Computed values

compound; case; functional; remark; result
wurtzite Al0.67Sc0.33N with B on 8.33% of the cation sites; stress-free, one quasi-random Al28Sc16B4N48 cell, single domain; HSE06 hybrid DFT; not checked against measurements; "elastic constant C11 305 GPa; elastic constant C12 151 GPa; elastic constant C13 124 GPa; elastic constant C33 193 GPa; elastic constant C44 101 GPa"
an isolated pair of neutral Ne and Ta atoms; lowest electronic state found, classical scattering by the repulsive part of the potential, by centre-of-mass energy; scalar-relativistic CCSD(T); not checked against measurements; "σ_m at 100 eV 3.27 Å²; σ_m at 300 eV 1.94 Å²; σ_m at 1000 eV 1.02 Å²; σ_m at 3000 eV 0.508 Å²"
amorphous SiO₂ with 4.1 Si-CH₃ groups/nm²; methoxo(methyl)bis(methylcyclopentadienyl)hafnium adsorbed, 1.45 nm² supercell; transition-state theory on optB88-vdW//r2SCAN+rVV10; "not checked against measurements; one patch of a glass that a learned potential made; the slab may have a lower form"; "Arrhenius desorption activation energy of the intact molecule at 250 °C 0.86 eV; common logarithm of k_des in s⁻¹ for the molecularly adsorbed species leaving intact at 150 °C 8.1; common logarithm of k_des in s⁻¹ for the molecularly adsorbed species leaving intact at 250 °C 10.1; common logarithm of k_des in s⁻¹ for the molecularly adsorbed species leaving intact at 350 °C 11.4; common logarithm of k_des in s⁻¹ for the molecularly adsorbed species leaving intact at 450 °C 12.3"
the reaction CH3OH* → CH3O* + H* on Al-terminated Al3Ta(110); -; r2SCAN+rVV10//rev-vdW-DF2; not checked against measurements; reaction energy relative to isolated adsorbed species, without coadsorbate interactions -0.79 eV
Al(CH₃)₂(a) + MoF₆(a) → Al(CH₃)₂F(a) + MoF₅(a) on a Mo(110) surface; -; harmonic transition-state theory on optB88-vdW//rev-vdW-DF2; "the same calculation in rev-vdW-DF2 missed its lab check on barriers; an adsorbed state has a lower form, perhaps behind a barrier; only an estimate, as no saddle converged"; "log10 of the forward rate constant in s⁻¹ at 200 °C, per site at unit coverages 13.0; log10 of the forward rate constant in s⁻¹ at 300 °C, per site at unit coverages 13.1; log10 of the forward rate constant in s⁻¹ at 400 °C, per site at unit coverages 13.1"
the gas-phase ligand exchange Cu(acac)2 + AlH(CH3)2 → CuH(acac) + Al(acac)(CH3)2; acac: acetylacetonate; ωB97M-V//ωB97X-D3(BJ); not checked against measurements; "heat of reaction ΔH at 298 K -112.4 kJ mol⁻¹; reaction Gibbs free energy (T = 100 °C, p = 1 bar) -115.1 kJ mol⁻¹; reaction Gibbs free energy (T = 200 °C, p = 1 bar) -116.6 kJ mol⁻¹; reaction Gibbs free energy (T = 300 °C, p = 1 bar) -118.3 kJ mol⁻¹; reaction Gibbs free energy (T = 400 °C, p = 1 bar) -120.1 kJ mol⁻¹"
bare Ru(0001) versus methylated amorphous SiO₂ (SiOCH model) with 2.8 Si-CH₃ per nm² and 1.4 OH per nm²; "initial uptake of bis(cyclopentadienyl)ruthenium after the inhibitor aniline (100 Pa; a full layer wherever it stays), precursor partial pressure 10 Pa"; transition-state theory on optB88-vdW//r2SCAN+rVV10 (no better than guessing on published processes); "r2SCAN+rVV10 missed its lab check on sticking probabilities; first steps on ideal surfaces, not a film's selectivity; one patch of a glass that a learned potential made; the slab may have a lower form; this approach missed its lab check on selectivity; uptake on Ru(0001) may be too high; uptake on SiOCH is rough"; "log10 of the ratio of the uptake rate on Ru(0001) to that on SiOCH at 150 °C 19.0; log10 of the ratio of the uptake rate on Ru(0001) to that on SiOCH at 250 °C 14.9; log10 of the ratio of the uptake rate on Ru(0001) to that on SiOCH at 350 °C 12.1"
the reaction TiCpCl3* + SiI3* → TiCpCl2* + SiClI3* on Si-terminated C54-TiSi2(111); -; optB88-vdW//rev-vdW-DF2; this method puts whole depositions too far uphill; reaction energy relative to isolated adsorbed species, without coadsorbate interactions 0.71 eV